Relaxed structures from a DFT study of the reaction PH3(g) → PH2* + H* (dissociative adsorption; PH2 goes to the Ga atom and H to the N atom) at two bonded surface atoms (bare Ga and bare N) on clean GaN(11-20)

They can include metastable forms, forms that only their symmetry keeps from distorting, and reference structures, such as a clean host or a free molecule. Many lattices were held, and may come from another functional. Learned potentials proposed many of the starting structures, and made any amorphous part.

A slab (40 Ga, 19 H, 40 N and 1 P atoms), relaxed in r2SCAN+rVV10 with the first 32 atoms held:
100
Lattice="11.0051 0 0 0 10.3482 0 0 0 22.5" pbc="T T F"
H 3.844 2.071 6
H 9.347 2.071 6
H 1.658 4.658 6
H 7.161 4.658 6
H 3.844 7.245 6
H 9.347 7.245 6
H 1.658 9.832 6
H 7.161 9.832 6
H 1.394 2.281 6.458
H 6.897 2.281 6.458
H 4.109 4.868 6.458
H 9.611 4.868 6.458
H 1.394 7.455 6.458
H 6.897 7.455 6.458
H 4.109 10.042 6.458
H 9.611 10.042 6.458
Ga 0.917 0 7.284
Ga 6.42 0 7.284
N 0.917 1.949 7.284
N 6.42 1.949 7.284
Ga 4.585 2.587 7.284
Ga 10.088 2.587 7.284
N 4.585 4.536 7.284
N 10.088 4.536 7.284
Ga 0.917 5.174 7.284
Ga 6.42 5.174 7.284
N 0.917 7.123 7.284
N 6.42 7.123 7.284
Ga 4.585 7.761 7.284
Ga 10.088 7.761 7.284
N 4.585 9.71 7.284
N 10.088 9.71 7.284
Ga 3.649 0.026 8.875
Ga 9.148 0.026 8.874
N 3.689 1.973 8.895
N 9.189 1.974 8.894
Ga 1.856 2.615 8.874
Ga 7.355 2.618 8.876
N 1.816 4.561 8.895
N 7.312 4.564 8.9
Ga 3.652 5.201 8.878
Ga 9.146 5.2 8.875
N 3.688 7.148 8.894
N 9.19 7.147 8.895
Ga 1.855 7.787 8.875
Ga 7.355 7.786 8.878
N 1.814 9.735 8.895
N 7.316 9.734 8.895
Ga 0.905 0.03 10.465
Ga 6.407 0.029 10.467
N 0.938 1.983 10.467
N 6.439 1.981 10.469
Ga 4.6 2.621 10.465
Ga 10.101 2.618 10.461
N 4.565 4.57 10.47
N 10.075 4.569 10.467
Ga 0.912 5.206 10.468
Ga 6.407 5.205 10.49
N 0.935 7.158 10.469
N 6.437 7.157 10.468
Ga 4.597 7.789 10.468
Ga 10.098 7.791 10.466
N 4.566 9.742 10.466
N 10.069 9.744 10.467
Ga 3.654 0.021 12.112
Ga 9.149 0.023 12.11
N 3.678 1.969 12.078
N 9.175 1.971 12.079
Ga 1.861 2.615 12.107
Ga 7.351 2.62 12.109
N 1.836 4.563 12.086
N 7.332 4.563 12.08
Ga 3.676 5.201 12.13
Ga 9.146 5.196 12.1
N 3.669 7.147 12.08
N 9.171 7.145 12.081
Ga 1.853 7.784 12.114
Ga 7.34 7.778 12.122
N 1.83 9.732 12.08
N 7.331 9.733 12.081
Ga 10.283 2.736 13.439
Ga 0.738 0.154 13.455
Ga 6.233 0.151 13.459
Ga 4.764 2.753 13.457
Ga 0.735 5.328 13.455
Ga 4.779 7.902 13.454
Ga 10.265 7.92 13.452
Ga 6.34 5.277 13.613
N 0.947 1.968 13.673
N 6.442 1.967 13.683
N 4.59 4.563 13.672
N 10.057 4.55 13.685
N 0.93 7.14 13.678
N 6.444 7.144 13.683
N 4.562 9.72 13.672
N 10.067 9.733 13.676
P 7.58 4.506 15.606
H 8.25 3.279 15.686
H 8.521 5.384 16.171
H 6.7 4.364 16.702

A slab (40 Ga, 19 H, 40 N and 1 P atoms), relaxed in r2SCAN+rVV10 with the first 32 atoms held:
100
Lattice="11.0051 0 0 0 10.3482 0 0 0 22.5" pbc="T T F"
H 3.844 2.071 6
H 9.347 2.071 6
H 1.658 4.658 6
H 7.161 4.658 6
H 3.844 7.245 6
H 9.347 7.245 6
H 1.658 9.832 6
H 7.161 9.832 6
H 1.394 2.281 6.458
H 6.897 2.281 6.458
H 4.109 4.868 6.458
H 9.611 4.868 6.458
H 1.394 7.455 6.458
H 6.897 7.455 6.458
H 4.109 10.042 6.458
H 9.611 10.042 6.458
Ga 0.917 0 7.284
Ga 6.42 0 7.284
N 0.917 1.949 7.284
N 6.42 1.949 7.284
Ga 4.585 2.587 7.284
Ga 10.088 2.587 7.284
N 4.585 4.536 7.284
N 10.088 4.536 7.284
Ga 0.917 5.174 7.284
Ga 6.42 5.174 7.284
N 0.917 7.123 7.284
N 6.42 7.123 7.284
Ga 4.585 7.761 7.284
Ga 10.088 7.761 7.284
N 4.585 9.71 7.284
N 10.088 9.71 7.284
Ga 3.648 0.027 8.872
Ga 9.148 0.026 8.873
N 3.687 1.975 8.894
N 9.19 1.973 8.895
Ga 1.853 2.617 8.873
Ga 7.357 2.621 8.876
N 1.818 4.563 8.896
N 7.305 4.566 8.909
Ga 3.654 5.202 8.877
Ga 9.141 5.199 8.874
N 3.687 7.148 8.895
N 9.19 7.147 8.893
Ga 1.853 7.788 8.875
Ga 7.356 7.785 8.875
N 1.815 9.735 8.894
N 7.317 9.733 8.892
Ga 0.901 0.032 10.463
Ga 6.415 0.029 10.468
N 0.934 1.984 10.463
N 6.445 1.981 10.469
Ga 4.609 2.613 10.456
Ga 10.095 2.618 10.468
N 4.576 4.564 10.478
N 10.064 4.568 10.464
Ga 0.897 5.207 10.463
Ga 6.42 5.208 10.521
N 0.93 7.158 10.464
N 6.437 7.156 10.46
Ga 4.604 7.796 10.462
Ga 10.091 7.79 10.469
N 4.569 9.747 10.461
N 10.068 9.742 10.464
Ga 3.652 0.018 12.103
Ga 9.154 0.018 12.111
N 3.668 1.977 12.07
N 9.178 1.965 12.086
Ga 1.844 2.619 12.103
Ga 7.363 2.625 12.115
N 1.845 4.567 12.076
N 7.306 4.563 12.126
Ga 3.658 5.228 12.06
Ga 9.135 5.188 12.111
N 9.17 7.139 12.082
N 3.661 7.155 12.072
Ga 1.842 7.795 12.106
Ga 7.334 7.76 12.122
N 1.829 9.74 12.074
N 7.34 9.719 12.071
Ga 4.772 2.667 13.45
Ga 0.731 5.339 13.441
Ga 4.785 7.908 13.443
Ga 6.245 0.113 13.452
Ga 0.739 0.155 13.459
Ga 10.275 2.738 13.461
Ga 10.261 7.911 13.463
N 4.595 4.544 13.633
N 10.085 4.549 13.649
N 6.437 1.932 13.656
N 0.95 1.969 13.672
N 0.94 7.147 13.671
N 6.423 7.132 13.659
N 4.554 9.724 13.663
N 10.073 9.727 13.671
Ga 6.524 5.253 13.834
H 4.121 4.804 14.499
H 8.048 3.485 15.476
P 7.156 4.485 15.932
H 8.171 5.466 16.089

A slab (40 Ga, 19 H, 40 N and 1 P atoms), relaxed in r2SCAN+rVV10 with the first 32 atoms held:
100
Lattice="11.0051 0 0 0 10.3482 0 0 0 22.5" pbc="T T F"
H 3.844 2.071 6
H 9.347 2.071 6
H 1.658 4.658 6
H 7.161 4.658 6
H 3.844 7.245 6
H 9.347 7.245 6
H 1.658 9.832 6
H 7.161 9.832 6
H 1.394 2.281 6.458
H 6.897 2.281 6.458
H 4.109 4.868 6.458
H 9.611 4.868 6.458
H 1.394 7.455 6.458
H 6.897 7.455 6.458
H 4.109 10.042 6.458
H 9.611 10.042 6.458
Ga 0.917 0 7.284
Ga 6.42 0 7.284
N 0.917 1.949 7.284
N 6.42 1.949 7.284
Ga 4.585 2.587 7.284
Ga 10.088 2.587 7.284
N 4.585 4.536 7.284
N 10.088 4.536 7.284
Ga 0.917 5.174 7.284
Ga 6.42 5.174 7.284
N 0.917 7.123 7.284
N 6.42 7.123 7.284
Ga 4.585 7.761 7.284
Ga 10.088 7.761 7.284
N 4.585 9.71 7.284
N 10.088 9.71 7.284
Ga 3.649 0.024 8.876
Ga 9.149 0.026 8.875
N 3.688 1.972 8.894
N 9.19 1.973 8.895
Ga 1.856 2.613 8.874
Ga 7.355 2.614 8.875
N 1.816 4.56 8.894
N 7.316 4.56 8.895
Ga 3.651 5.206 8.876
Ga 9.148 5.202 8.874
N 9.189 7.148 8.895
N 3.692 7.151 8.9
Ga 1.858 7.786 8.875
Ga 7.353 7.788 8.878
N 1.814 9.734 8.895
N 7.316 9.735 8.895
Ga 0.905 0.029 10.466
Ga 6.406 0.028 10.468
N 0.935 1.982 10.467
N 6.438 1.981 10.466
Ga 4.596 2.614 10.466
Ga 10.099 2.616 10.466
N 4.565 4.566 10.469
N 10.066 4.569 10.468
Ga 0.902 5.204 10.459
Ga 6.404 5.207 10.465
N 0.929 7.156 10.467
N 6.439 7.156 10.469
Ga 4.598 7.792 10.49
Ga 10.092 7.793 10.469
N 4.566 9.745 10.468
N 10.068 9.744 10.469
Ga 3.663 0.015 12.122
Ga 9.148 0.021 12.114
N 3.671 1.97 12.081
N 9.172 1.97 12.081
Ga 1.853 2.608 12.109
Ga 7.348 2.606 12.113
N 1.83 4.556 12.076
N 7.324 4.554 12.08
Ga 3.653 5.207 12.108
Ga 9.14 5.201 12.108
N 3.672 7.149 12.079
N 9.168 7.148 12.086
Ga 1.857 7.783 12.1
Ga 7.329 7.786 12.13
N 1.831 9.732 12.081
N 7.332 9.733 12.081
Ga 0.718 5.321 13.431
Ga 6.22 0.137 13.454
Ga 0.737 0.158 13.452
Ga 4.769 2.736 13.458
Ga 10.264 2.739 13.455
Ga 6.238 5.339 13.456
Ga 10.271 7.912 13.455
Ga 4.663 7.861 13.614
N 0.936 1.972 13.677
N 6.439 1.956 13.673
N 4.56 4.553 13.684
N 10.056 4.553 13.672
N 0.947 7.135 13.685
N 6.414 7.148 13.67
N 4.555 9.727 13.685
N 10.073 9.725 13.676
H 2.742 5.815 15.633
P 3.461 7.016 15.601
H 2.577 7.896 16.251
H 4.37 6.775 16.655
